DFT results

| crystal | symmetry | system | theory | remark | result |
|---|---|---|---|---|---|
| Pt6Rh2Ru (001) surface | C2/m | 7.8 Å thick | r²SCAN+SOC | - | electronic density of states near the Fermi level (within about 0.2 eV) 1.573 states/eV per atom |
| Nb3W4 | R-3m | (0001) surface, 12.9 Å film | r2SCAN | - | electronic density of states near the Fermi level (within about 0.2 eV) 0.701 states/eV per atom |
| HoB12 (001) surface | Fm-3m | 7.4 Å thick | PBEsol+U | doubtful | electronic density of states near the Fermi level (within about 0.2 eV) 0.295 states/eV per atom; spin polarisation near the Fermi level -2.15 % |
| GaNi5Ir2 | Fmmm | - | vdW-DF2 | - | electronic density of states near the Fermi level (within about 0.2 eV) 1.330 states/eV per atom |
| Ni2CoFe (11-20) surface | P-3m1 | 7.4 Å thick | r2SCAN | - | electronic density of states near the Fermi level (within about 0.2 eV) 0.988 states/eV per atom; spin polarisation near the Fermi level -66.70 %; maximum site-projected spin moment 3.249 μB |
| IrBa (11-20) surface | R-3m | 4.4 Å thick | LDA | - | electronic density of states near the Fermi level (within about 0.2 eV) 0.578 states/eV per atom; maximum site-projected spin moment 0.000 μB |
| Zr2Ti3N5 | Immm | (010) surface, 6.6 Å film | LDA | doubtful | electronic density of states near the Fermi level (within about 0.2 eV) 0.460 states/eV per atom |
| FeCoNi3 | I4mm | (110) surface, 5.2 Å film | HISS | doubtful: the cells may be in different spin or electronic states, so their differences needn't come from the stated change | electronic density of states near the Fermi level (within about 0.2 eV) 0.122 states/eV per atom; spin polarisation near the Fermi level 74.55 %; maximum site-projected spin moment 3.392 μB |